DFT results

At the r²SCAN+rVV10 level, AcCl3 (P63/m) shows a bulk modulus B of 32 GPa.
At the r²SCAN level, Ag1 Cu4 Zn5 (No. 123) shows a bulk modulus B of 128 GPa.